Calculated properties

compound; symmetry; theory; net magnetic moment [μB per atom]
Ba2GeMoO6; P4/mmm; PBEsol; 0.0